Calculated properties

crystal	symmetry	case	functional	E_form [eV]
HfTi2N4	Pnma	neutral N vacancy, N-rich	r2SCAN meta-GGA	0.7